Simulation summary

compound	space group	system	functional	DOS within ~0.2 eV of EF [states/eV per atom]
monoclinic Mo₃S₄Se₂	Cm, No. 8	-	DFT-HSE06	0.260
orthorhombic CNTaZr	Pmm2, No. 25	constrained to the HfZrCN lattice	DFT-HSE06	0.171